Simulation summary

## BaSrHfTiO6 (Pmmm), -1% uniaxial strain along [001]
r2SCAN meta-GGA results
calculated band gap: 2.79 eV

## CdZn3O4, two-dimensional (2D) nanosheet
DFT-LDA results
calculated band gap: 0.96 eV

## KLaSn2O6 (#123), +1.6% isotropic strain within the (001) plane
r2SCAN meta-GGA results
calculated band gap: 1.99 eV

## Cd2SSe (#156)
HSE06@PBE results
calculated band gap: 1.59 eV

## InAlN2 (P4/mmm)
PW91 results
calculated band gap: 1.13 eV
observed: Al0.5In0.5N (alloy, wurtzite, P63mc): optical gap = 2.56 eV (film, sputtered on sapphire, degenerate n-type 10^20-10^21 cm-3, Burstein-Moss shifted)

## HfNb3N4 (Pmm2), -0.75% biaxial strain in the (010) plane
DFT-LDA results
calculated band gap: 0.00 eV

## GeSi9 (#8), under an applied pressure of 1.5 GPa
HSE06@PBE results
calculated band gap: 1.09 eV

## GaAlSb2 (P-4m2)
mBJ results
calculated band gap: 0.97 eV

## SrIn2Si2 (#99)
DFT (PBEsol) results
calculated band gap: 0.00 eV

## Mg2PBr (#160)
GW (G0W0 from PBE) results
calculated band gap: 1.48 eV

## Al4Te2SeS (#156)
r2SCAN meta-GGA results
calculated band gap: 1.22 eV

## CuAuBrI (#25)
LAK results
calculated band gap: 0.46 eV

## MoTaS2Se2 (#187), +3% [11-20]/[1-100] shear strain
PBE+D3(BJ) results
calculated band gap: 0.00 eV

## Cd4SeTe3 (R3m)
DFT (PBEsol) results
calculated band gap: 0.30 eV

## In3GaO6 (#146), -0.8% isotropic strain within the (0001) plane
HSE06 hybrid DFT results
calculated band gap: 3.14 eV

## ScIn3O6 (R3)
HSE06 hybrid DFT results
calculated band gap: 3.46 eV

## Cu4Ag2GaSn (Amm2), +2% biaxial strain in the (010) plane, other dimensions held
r²SCAN+rVV10 results
calculated band gap: 0.00 eV

## Mo3ReS8 (#44), +1.8% [001]/[010] shear strain
PBE+D3(BJ) results
calculated band gap: 0.00 eV

## alpha-CdSO4 (#31)
DFT (PBEsol) results
calculated band gap: 3.22 eV

## h-ScN (P63/mmc)
GW (G0W0 from PBE) results
calculated band gap: 1.63 eV
observed: ScN (Fm-3m): band gap = 0.9 eV

## LiInBr4 (P3m1)
PBE+D3(BJ) results
calculated band gap: 0.17 eV

## Zn2SSe (P-4m2), +2.4% uniaxial strain along [001], other dimensions held
PBEsol+U results
calculated band gap: 1.51 eV

## Sc2ZrN2S2 (#187), in the Lu2ZrN2S2 lattice
r2SCAN meta-GGA results
calculated band gap: 0.93 eV

## pre-perovskite PbTiO3 (I4/m), +3.6% biaxial strain in the (001) plane
revPBE results
calculated band gap: 2.48 eV

## Bi (P4/nmm), at 1 GPa
optB88-vdW results
calculated band gap: 0.00 eV
observed: Bi (phase not stated): band gap = 0.8 eV (monolayer, planar honeycomb bonded to SiC(0001), topologically nontrivial gap)

## HfTi2CN2 (#107)
DFT-LDA results
calculated band gap: 0.00 eV

## C2Si (P3m1), -3.6% biaxial strain in the (0001) plane
GW (G0W0 from PBE) results
calculated band gap: 1.69 eV

## Fe3Pt2Ni5 (#12), +3% isotropic strain within the (001) plane
DFT (PBE) results
calculated band gap: 0.00 eV

## SiSe2 (#5), +1% isotropic strain within the (001) plane
HSE06@PBE results
calculated band gap: 2.27 eV
observed: unstrained SiSe2 (phase not stated): band gap = 2.4 eV

## CdPbO2, two-dimensional (2D) nanosheet
HSE06 hybrid DFT results
calculated band gap: 2.52 eV

## BiSbCr2O6 (#146)
rVV10+U results
calculated band gap: 0.98 eV

## Mo4S2SeTe5 (#156)
rev-vdW-DF2 results
calculated band gap: 0.00 eV